DFT results

DFT-LDA gives YWN3 (R3c) a calculated energy gap of 1.56 eV.
PBEsol+DMFT gives As2Cr (C2/m) a highest long-lived on-site d-electron moment in the paramagnetic (PM) phase of 0.392 μB, a max. d-shell μ_inst of 1.995 μB and a ratio of the quasiparticle effective mass to the band mass of 1.362.
r²SCAN gives AsGa2InSb2 (P3m1) (-4.5% biaxial strain in the (10-10) plane, other dimensions held) a lowest ω_opt(Γ) (< 0 if imaginary) of 26.60 cm-1.
r²SCAN gives CuScSrTe3 (Cmcm) a theoretical density of 5.695 g/cm3, an average nearest-neighbor distance ⟨dNN⟩ of 2.794 Å, a cell parameter a of 4.264 Å, a b of 14.39 Å, a unit-cell edge length c of 11.00 Å and a ⟨dNN⟩ (Sr site, 10-fold coordination) of 3.533 Å.